Simulation summary

formula  space group  system  theory  remark  calculated E_gap [eV]
perovskite GdTiO3 (001) surface  -  5.3 Å thick layer  PBEsol+DMFT  4f levels left out  0.0
Zr4CoPd (101) surface  No. 124  8.2 Å thick layer  HSE12  -  0.0
Sn3WSe8  P-3m1  -  rVV10  -  0.0
Hf2Al5Ga  C222  -  HSEsol  -  0.0
RuB  -  thin film exposing the (11-20) face, ~7 Å thick, outermost Ru replaced by Os  LDA  -  0.0
PtAg (10-11) surface  No. 166  7.2 Å thick layer  HSEsol  -  0.0
MnRuBi2P2  Pm  -  PBEsol+DMFT  -  0.0
Ga3Al2As4Sb (010) surface  No. 8  6.1 Å thick layer  HSE12s  -  0.8